Simulation summary

r²SCAN+rVV10 gives a slab model of the monoclinic Hf₀.₅Zr₀.₅O₂ (1̄11) surface (P21/c, free-standing, 5 cation layers) (alternating Hf and Zr planes, 1×2 supercell, clean surfaces) (remark: not checked against measurements) a surface stress along the cell's 6.73 Å edge (positive if tensile) of 3.76 N/m, a surface stress perpendicular to the cell's 6.73 Å edge (positive if tensile) of 2.26 N/m and a magnitude of the shear surface stress along the cell's 6.73 Å edge of 0.12 N/m.